zinc-blende indium(III) antimonide (F-43m), point defect Ge_Sb, 1 in 16; DFT (LDA) (remark: doubtful: it includes the strain energy of another functional's geometry); energy of substitution 0.55 eV
gamma-indium(II) selenide, point defect Sn_In (site 1 of 2), 1 in 14; PBE+D3(BJ); energy of substitution 1.06 eV
Mg3ZnO4 (Pmm2), point defect F_O (site 3 of 4), 1 in 16; DFT (LDA) (remark: doubtful: it includes the strain energy of another functional's geometry); energy of substitution 0.98 eV
In3GaTeSe3 (P3m1), point defect Br_Te, 1 in 4; MACE-MPA-0+D3(BJ) (machine-learned potential); energy of substitution -1.00 eV
In2GaAlSb4 (P3m1), point defect Mg_In (site 1 of 2), under -2.4% of biaxial strain in the (0001) plane (on the ordered crystal's own axes), 1 in 8; DFT-PBE (remark: doubtful: it includes the strain energy of another functional's geometry); energy of substitution -0.37 eV
CaCH2O3Cl (C2/m), Mg substituting for Ca, 1 in 4; SCAN (remark: doubtful: it includes the strain energy of another functional's geometry); energy of substitution 2.13 eV
AgSn2 (Fm-3m), point defect Al_Sn, 1 in 16; r2SCAN+D3(BJ)+SOC (remark: doubtful: it includes the strain energy of another functional's geometry); energy of substitution 0.15 eV
inverse spinel magnesium orthostannate (Imma), point defect Ga_Sn, 1 in 4; DFT-PBE; energy of substitution 1.60 eV
alpha-germanium, point defect P_Ge, 1 in 32; DFT (LDA) (remark: doubtful: it includes the strain energy of another functional's geometry); energy of substitution 0.69 eV
Si3As4 (P31c), point defect Ga_Si (site 2 of 2), 1 in 12; PW91 (remark: doubtful: it includes the strain energy of another functional's geometry); energy of substitution -0.44 eV
NbW3S2Se6 (P3m1), point defect Br_Se (site 1 of 6), 1 in 18; PET-MAD-S 1.6 (machine-learned potential) (remark: doubtful: it includes the strain energy of another functional's geometry); energy of substitution 0.81 eV
Ge3Si (P3m1), point defect Sn_Ge (site 5 of 9), 1 in 27; DFT-PBE (remark: doubtful: it includes the strain energy of another functional's geometry); energy of substitution 0.34 eV
Al2AsP (P-4m2), point defect Ge_P, 1 in 8; TPSS (remark: doubtful: it includes the strain energy of another functional's geometry); energy of substitution 2.36 eV
In5AlAs6 (P1), point defect Ge_As (site 4 of 6), 1 in 12; DFT-PBE; energy of substitution 1.27 eV
Sn2GeSi3N8 (C2), point defect In_Si (site 1 of 2), 1 in 6; DFT-PBE (remark: doubtful); energy of substitution 4.38 eV
NbHf2S2Te4 (P3m1), point defect Se_S (next to 3 Hf), 1 in 8; PBE+D3(BJ); energy of substitution 0.54 eV
Na2BaSi4 (Ima2), point defect Sr_Na (13-fold site), 1 in 8; SevenNet-0+D3(BJ) (machine-learned potential); energy of substitution -1.26 eV
Al3S4 (I41/amd), point defect Pb_Al (6-fold site), 1 in 12; DFT-PBE (remark: doubtful: it includes the strain energy of another functional's geometry); energy of substitution 1.61 eV
HfZrSi2O8 (I-4), point defect Ga_Si (site 1 of 2), 1 in 4; DFT-PBE; energy of substitution 4.61 eV
HfTiSe2Te2 (Pm), point defect Cl_Te (next to 1 Hf and 2 Ti), 1 in 8; SevenNet-0 (machine-learned potential) (remark: doubtful: it includes the strain energy of another functional's geometry); energy of substitution -1.26 eV
MoSSe (P-3m1), point defect Re_Mo, under -3% of biaxial strain in the (0001) plane (on the ordered crystal's own axes), 1 in 8; PBE+D3(BJ); energy of substitution 1.50 eV
Ge6Si (Cm), point defect As_Si (site 2 of 2), 1 in 6; MACE-MPA-0 (machine-learned potential); energy of substitution -0.02 eV
GaAl2N3 (Cm), point defect Ge_Ga (site 2 of 2), 1 in 6; DFT-r2SCAN (remark: doubtful: it includes the strain energy of another functional's geometry); energy of substitution 3.35 eV
Sn2Se3S, point defect Ga_Sn (next to 6 Se) in a sheet, 1 in 12; DFT-PBEsol (remark: doubtful: it includes the strain energy of another functional's geometry); energy of substitution 0.65 eV